Within vdW-DF2, rhombohedral Ag<sub>3</sub>CuBr<sub>8</sub> in R-3m is found to have a density of states within about 0.4 eV of the Fermi level of 1.203 states/eV per atom.